Calculated properties

Formula	Symmetry	Case	Theory	Remark	Result
ferroelectric orthorhombic HfO$_2$	-	substitutional strontium impurity at the hafnium site paired with an oxygen vacancy, in its lowest form at each charge	DFT (r2SCAN)	not checked against measurements	algebraically smallest eigenvalue of P$_{ij}$, the elastic dipole tensor, in the 0 charge state (positive if the crystal expands) 9.2 eV; intermediate eigenvalue of the elastic dipole tensor in charge state 0 (positive for lattice expansion) 11.6 eV; highest principal component of the elastic dipole tensor, P$_{max}$ (charge state 0, positive for expansion of the host) 15.9 eV
hafnon (HfSiO$_4$)	-	substitutional yttrium impurity at the hafnium site paired with a hydrogen interstitial, in its lowest form at each charge	HSEsol	the pair may not be bound; not checked against measurements	lowest of the three principal elastic dipole components, charge -2, Fermi level pinned to the VBM (positive = lattice dilation) 11.6 eV; middle of the three eigenvalues of the elastic dipole P, charge state q = -2, Fermi level pinned at the VBM, P > 0 for expansion 18.3 eV; largest principal value of the elastic dipole tensor in charge state -2 with the Fermi level at the VBM (positive for lattice expansion) 26.0 eV
cubic diamond (C)	-	beryllium-vacancy complex, in its lowest form at each charge	DD-r2SCAN	-	lowest of the three principal elastic dipole components, charge -1, Fermi level pinned to the VBM (positive = lattice dilation) -15.0 eV; middle of the three eigenvalues of the elastic dipole P, charge state q = -1, Fermi level pinned at the VBM, P > 0 for expansion 6.3 eV; largest principal value of the elastic dipole tensor in charge state -1 with the Fermi level at the VBM (positive for lattice expansion) 17.4 eV
hexagonal La2O3	P-3m1	N on O's site next to Zr on La's site, in its lowest form at each charge	DD-r2SCAN	not checked against measurements	lowest of the three principal elastic dipole components, charge -2, Fermi level pinned to the VBM (positive = lattice dilation) -3.0 eV; middle of the three eigenvalues of the elastic dipole P, charge state q = -2, Fermi level pinned at the VBM, P > 0 for expansion 3.4 eV; largest principal value of the elastic dipole tensor in charge state -2 with the Fermi level at the VBM (positive for lattice expansion) 5.6 eV
4H-SiC	-	antisite carbon on the silicon sublattice paired with a silicon vacancy, in its lowest form at each charge	DD-r2SCAN	the spin is unsure; not checked against measurements	algebraically smallest eigenvalue of P$_{ij}$, the elastic dipole tensor, in the 0 charge state (positive if the crystal expands) -14.8 eV; intermediate eigenvalue of the elastic dipole tensor in charge state 0 (positive for lattice expansion) -8.2 eV; highest principal component of the elastic dipole tensor, P$_{max}$ (charge state 0, positive for expansion of the host) -5.3 eV
diamond-cubic Ge	Fd-3m	S on Ge's site next to Sn on Ge's site, in its lowest form at each charge	DFT (r2SCAN)	-	algebraically smallest eigenvalue of P$_{ij}$, the elastic dipole tensor, in the 0 charge state (positive if the crystal expands) 0.8 eV; intermediate eigenvalue of the elastic dipole tensor in charge state 0 (positive for lattice expansion) 3.2 eV; highest principal component of the elastic dipole tensor, P$_{max}$ (charge state 0, positive for expansion of the host) 14.0 eV
α-Al$_2$O$_3$	-	substitutional fluorine impurity at the oxygen site paired with a substitutional zinc impurity at the aluminum site, in its lowest form at each charge	DD-r2SCAN	not checked against measurements	lowest of the three principal elastic dipole components, charge -2, Fermi level pinned to the VBM (positive = lattice dilation) 5.1 eV; middle of the three eigenvalues of the elastic dipole P, charge state q = -2, Fermi level pinned at the VBM, P > 0 for expansion 25.7 eV; largest principal value of the elastic dipole tensor in charge state -2 with the Fermi level at the VBM (positive for lattice expansion) 30.4 eV
C-type Y$_2$O$_3$	-	titanium interstitial, in the lowest form on its migration path	DFT-PBEsol	depends on the cell's size; not checked against measurements	lowest of the three principal elastic dipole components, charge +4, Fermi level pinned to the VBM (positive = lattice dilation) 19.4 eV; middle of the three eigenvalues of the elastic dipole P, charge state q = +4, Fermi level pinned at the VBM, P > 0 for expansion 19.5 eV; largest principal value of the elastic dipole tensor in charge state +4 with the Fermi level at the VBM (positive for lattice expansion) 20.8 eV
monoclinic ZrO2	P21/c	Sr on Zr's site next to a vacancy of O, in its lowest form at each charge	hybrid DFT (HSE06)	not checked against measurements	algebraically smallest eigenvalue of P$_{ij}$, the elastic dipole tensor, in the 0 charge state (positive if the crystal expands) 8.2 eV; intermediate eigenvalue of the elastic dipole tensor in charge state 0 (positive for lattice expansion) 10.1 eV; highest principal component of the elastic dipole tensor, P$_{max}$ (charge state 0, positive for expansion of the host) 15.4 eV
zincblende GaAs	-	substitutional sulfur impurity at the arsenic site paired with a substitutional silicon impurity at the arsenic site, in its lowest form at each charge	DD-r2SCAN	-	algebraically smallest eigenvalue of P$_{ij}$, the elastic dipole tensor, in the 0 charge state (positive if the crystal expands) -1.9 eV; intermediate eigenvalue of the elastic dipole tensor in charge state 0 (positive for lattice expansion) -1.8 eV; highest principal component of the elastic dipole tensor, P$_{max}$ (charge state 0, positive for expansion of the host) -1.4 eV
wurtzite GaN	P6$_3$mc	substitutional lithium impurity at the gallium site paired with a substitutional magnesium impurity at the gallium site, in its lowest form at each charge	DFT (r2SCAN)	not checked against measurements	lowest of the three principal elastic dipole components, charge -1, Fermi level pinned to the VBM (positive = lattice dilation) 3.6 eV; middle of the three eigenvalues of the elastic dipole P, charge state q = -1, Fermi level pinned at the VBM, P > 0 for expansion 5.9 eV; largest principal value of the elastic dipole tensor in charge state -1 with the Fermi level at the VBM (positive for lattice expansion) 8.4 eV
alpha-quartz GeO2	P3121	interstitial Au, in the lowest form on its migration path	DFT-PBEsol	a rival form or path lies close; not checked against measurements	lowest of the three principal elastic dipole components, charge +1, Fermi level pinned to the VBM (positive = lattice dilation) 3.0 eV; middle of the three eigenvalues of the elastic dipole P, charge state q = +1, Fermi level pinned at the VBM, P > 0 for expansion 4.2 eV; largest principal value of the elastic dipole tensor in charge state +1 with the Fermi level at the VBM (positive for lattice expansion) 6.4 eV